Simulation summary

Fe5CoNi4 in C2/m by PET-OMat-S (machine-learned potential) -> bulk modulus 162 GPa
GaTlS₂ in P-6m2, no. 187 by PBE+D3(BJ) -> cell volume per atom 24.4 Å³ per atom
Au₂InSb₃ in Imm2, no. 44 by revPBE+D3(BJ) -> electronic density of states near the Fermi level (within about 0.2 eV) 0.438 states/eV per atom
NiPdGe₂ in P4mm, no. 99 by MACE-MPA-0 (machine-learned potential) -> lowest zone-centre optic mode frequency (negative when imaginary) 77.85 cm-1
L10 PtFe in P4/mmm by DFT-PBEsol (remark: not the ground state) -> ρ_calc 15.64 g/cm3, average nearest-neighbour interatomic distance 2.642 Å, a 2.701 Å, unit cell dimension c 3.650 Å, mean distance d_avg of the 12 nearest atoms from the Fe site 2.662 Å [experiment: a = 2.719, c = 3.722 Å (CuAu type (L1_0), primitive tetragonal cell, c/a = 1.369); PtFe (tetraferroplatinum, tetragonal, P4/mmm): density = 15.16 g/cm³]
C15 Fe₂Zr in Fd-3m, no. 227, -1.5% uniaxial deformation along [110] by DFT-PBE -> electronic density of states near the Fermi level (within about 0.2 eV) 0.704 states/eV per atom, spin polarisation of the electronic states near the Fermi level -13.82 %, largest local spin magnetic moment μ_spin 1.898 Bohr magnetons [experiment: unstrained Fe2Zr (MgCu2 type, Fd-3m): ordered moment = 1.56 μB (for Fe)]
Cu₂CaO₂ in I4₁/amd, no. 141, biaxial ε∥ = -1%, (001) plane by DFT-PBE -> strain energy 1.410 meV per atom
GeSiO₄ in C2, no. 5, uniaxial ε_[001] = -1.5%, ε⊥ = 0 by DFT-PBEsol -> electron effective mass 0.63 m0
Hf₂CaO₅ in Cmcm, no. 63, biaxial ε∥ = -1.5%, (001) plane by DFT (LDA) (remark: doubtful) -> hole effective mass (harmonic mean over directions) 1.690 m0
KCrO2 in C2/m, -2% biaxial strain in the (100) plane by DFT-PBEsol -> a 5.268 Å, unit cell dimension b 2.989 Å, unit cell dimension c 6.030 Å, ρ_calc 4.474 g/cm3, average nearest-neighbour interatomic distance 2.141 Å, shortest O–X distance (X in the first shell) 2.006 Å
V₂SrBa₂O₇ in I4/mmm, no. 139 by PBE+U -> a 4.032 Å, unit cell dimension c 20.77 Å
GaAl5N6 in P31m, +1% biaxial strain in the (11-20) plane by mBJ -> calculated minimum direct band gap 4.668 eV
SnZnPSb in Pmm2, no. 25 by PET-OMat-S (machine-learned potential) -> cell volume per atom 27.8 Å³ per atom
Ga₂TeSe in P-6m2, no. 187, P-6m2 atomic arrangement with 5% mixed pairs by PBE+D3(BJ) -> ρ_calc 5.272 g/cm3, average nearest-neighbour interatomic distance 2.517 Å, a 3.934 Å, unit cell dimension c 32.53 Å
GaVC2 in P63mc by DFT-r2SCAN -> hole effective mass (harmonic mean over directions) 0.473 m0
WS₂, nanosheet by DFT-PBEsol -> calculated band gap 1.94 eV
SnSeTe in P3m1, no. 156, with the lattice vectors of PtSeTe by optB88-vdW -> electronic density of states near the Fermi level (within about 0.2 eV) 0.425 states/eV per atom
GaGeSbTe₄ in I-4m2, no. 119 by PET-OMAD-S (machine-learned potential) -> cell volume per atom 28.2 Å³ per atom
CuAg₂Co₅ in P3m1, no. 156, biaxial ε∥ = -1.5%, (0001) plane by MACE-MPA-0 (machine-learned potential) -> cell volume per atom 12.8 Å³ per atom
Ga5As4Sb in R3m by GFN1-xTB (tight binding) -> cell volume per atom 25.1 Å³ per atom
ZnSnN2 in R3m, +1% biaxial strain in the (0001) plane by DFT-r2SCAN -> a 3.425 Å, unit cell dimension c 16.32 Å, ρ_calc 6.371 g/cm3, average nearest-neighbour interatomic distance 2.048 Å, shortest Zn–X distance (X in the first shell) 2.048 Å, longest Zn–X distance (X = first-shell neighbor) 2.105 Å
GaPSe4 in I-4, -3.6% biaxial strain in the (001) plane, other dimensions held by HSE06@PBE -> calculated minimum direct band gap 2.730 eV
KYS2 in R-3m by DFT-PBEsol -> electron effective mass 0.54 m0
NiAs-type MnSe in P63/mmc, +2% biaxial strain in the (0001) plane by DFT-r2SCAN -> lowest zone-centre optic mode frequency (negative when imaginary) 82.12 cm-1